Calculated properties

adsorbed CHCHCHCHC on Si-terminated Mo5Si3(110) by rev-vdW-DF2 (remark: this method missed its lab check) => formation energy with CH4(g) and H2(g) as reference states 5.42 eV
CHCHC(ads) → CHC(ads) + CH(ads) on Ni2Al3(10-11) with Al termination by rev-vdW-DF2 (remark: not checked against measurements) => reaction energy with each species adsorbed separately -0.34 eV
reaction Ir(EtCp)(chd)* + H* → Ir(chd)* + EtCpH* on Ir(211) precovered with 5.5 H per nm², 1.82 nm² cell, EtCpH: 1-ethylcyclopentadiene, chd: 1,3-cyclohexadiene by harmonic transition-state theory on r2SCAN+rVV10//rev-vdW-DF2 (remark: the same calculation in rev-vdW-DF2 missed its lab check on clean surfaces' barriers; an adsorbate's ring lies on the surface, and has nearly left its metal; may be too fast, as any rise to the separated fragments isn't counted) => log10(kf/s⁻¹) at 200 °C, per site at unit coverages -6.5, log10(kf/s⁻¹) at 300 °C, per site at unit coverages -2.9, log10(kf/s⁻¹) at 400 °C, per site at unit coverages -0.4
Pb2ZrTiO6 (R3m, #160), erbium atom occupying a titanium lattice site by DD-RSH-CAM (remark: this charge state isn't settled) => d_min(Er–O), q = +1 2.10 angstrom, off-center displacement of Er (charge state +1) 0.14 angstrom, d_min(Er–O), q = 0 2.15 angstrom, off-center displacement of Er (charge state 0) 0.09 angstrom, d_min(Er–O), q = -1 2.14 angstrom, off-center displacement of Er (charge state -1) 0.02 angstrom
ZrSi2 (Cmcm, #63), chromium atom occupying a zirconium lattice site by optB86b-vdW on r2SCAN geometries => Cr site moment, m(Cr) 2.19 Bohr magnetons
gaseous SiCpF2⁻, singlet, anion of: (cyclopentadienyl)difluorosilicon by ωB97X-D3(BJ) => shortest distance from the central silicon atom to a ligand carbon atom 2.132 angstrom, maximum centre-to-ligand Si–C distance 3.396 angstrom, center–ligand internuclear distance R(Si–F) 1.680 angstrom, cyclopentadienyl–silicon–fluorine angle 111 °, θ(F–Si–F) 96 °
amorphous In-Zn oxide (In:Zn = 2:1), random O atom, defect-free by LAK with a full core hole on r2SCAN geometries (remark: such values missed their lab check; a learned potential made the glass) => mean O K-edge absorption onset over the 10 sites bonded to 3 In (cross-section threshold 0.25 Mb, 1 eV broadening, calibrated to the measured ZnO peak) 531.28 eV, mean E_onset at the O K edge (26 sites bonded to 3 In + 1 Zn, threshold 0.25 Mb, broadening 1 eV, calibrated to expt. ZnO peak) 531.57 eV, mean O K-edge absorption onset over the 9 sites bonded to 4 In (cross-section threshold 0.25 Mb, 1 eV broadening, calibrated to the measured ZnO peak) 531.53 eV, mean E_onset at the O K edge (4 sites bonded to 1 In + 3 Zn, threshold 0.25 Mb, broadening 1 eV, calibrated to expt. ZnO peak) 531.83 eV, centroid of the O K-edge X-ray absorption spectrum between 528 and 548 eV, broadened by 1 eV, aligned to the experimental peak of ZnO and averaged over 64 sites 538.29 eV, centre of gravity of the oxygen K-edge X-ray absorption from 528 to 548 eV, with 1 eV broadening and the energy scale set by the measured ZnO peak, smallest of 64 site values 537.71 eV
amorphous phase of In-Ga-Zn-O with 1:3:6 cation stoichiometry, O atom (bonded to 1 In, 2 Ga and 1 Zn; 2.83 Å from the defect) at an O vacancy holding two H (charge 0; as two H on metals; the missing O was bonded to 2 Ga and 1 Zn; nearest metals Ga at 1.8 Å, Ga at 1.9 Å, Zn at 2.5 Å, Ga at 2.6 Å and Zn at 3.2 Å) by DFT (r2SCAN) (remark: not checked against measurements; a learned potential made the glass; with the core hole its sign may differ) => ΔEB(O 1s, initial state) with respect to the pristine-film O average -0.11 eV, initial-state oxygen 1s core-electron binding energy minus that of the same atom without the defect 0.08 eV
amorphous ZrSiO4 network, one Kr atom by transition-state theory on r2SCAN+rVV10 (remark: not checked against measurements; a learned potential made the glass; uncertain by an order of magnitude or more; a real film may be far more permeable; in some cells what the saddle joins is unconfirmed) => median log10 gas permeability over 5 cells (mol·m⁻¹·s⁻¹·Pa⁻¹, dilute limit, 25 °C) -69.1, median log10 gas permeability over 5 cells (mol·m⁻¹·s⁻¹·Pa⁻¹, dilute limit, 200 °C) -48.9, median log10 gas permeability over 5 cells (mol·m⁻¹·s⁻¹·Pa⁻¹, dilute limit, 400 °C) -38.7, median log10 gas permeability over 5 cells (mol·m⁻¹·s⁻¹·Pa⁻¹, dilute limit, 900 °C) -28.3
InGaZnO4:Sc (R3m, 11.1% substitution on the Zn site, [Sc] = 1.4×10²¹ cm⁻³), Ga/Zn layer-ordered crystal, periodic neutral dopants, pristine r2SCAN cell, no SOC by HSE06 on r2SCAN geometries (remark: not checked against measurements) => ratio of free-electron concentration to dopant concentration 1, theoretical host Eg without dopants 2.995 eV
4H-SiC (0001) bearing a single OH on each uppermost Si atom, ordered monolayer of the aminosilane C16H37NSi (O-H* + R-SiMe2(NMe2) → O-SiMe2R* + HNMe2, R = dodecyl), 2.44 molecules per square nanometre, with 1 in the computational cell by rev-vdW-DF2 (remark: this kind of calculation missed its lab check; on the hexagonally stacked one of this polytype's two terraces) => molecular layer thickness, taken as the vertical distance from the uncoated surface's top atom to the layer's top atom, H not counted 9.7 angstrom
hydroxyl-covered anatase TiO2(001) with a terminal OH density of 4.7 × 10¹⁴ cm⁻², surface Ti atom (bonded to 6 O; 1.5 Å below the adsorbate-free surface's top heavy atom) beside intact adsorbed SiHCl3, 0.78 nm⁻² coverage by PBEsol ΔSCF on r2SCAN+rVV10 geometries (remark: its lab check passed, but had no case like this; the real surface's full reconstruction is left out; its calibration, in a metal, may not carry over; less sure for a transition metal in a compound) => Ti 2p3/2 binding energy (referenced to the vacuum level of the adsorbate-free surface, calibrated to one measured line) 462.89 eV